{"formula": "tetragonal TeTh₃", "sg": "P4/nmm", "xc": "r2SCAN", "net magnetization [μB/atom]": 0.00}
{"formula": "Cu2Ta4O11", "sg": "C2/c", "xc": "r²SCAN+U", "net magnetization [μB/atom]": 0.00}
{"formula": "Y2FeB6", "sg": "Pbam", "xc": "r2SCAN", "net magnetization [μB/atom]": 0.00}
{"formula": "tetragonal Au₆Co₃Mn₁₁", "sg": "P4mm", "xc": "r2SCAN", "net magnetization [μB/atom]": 0.24}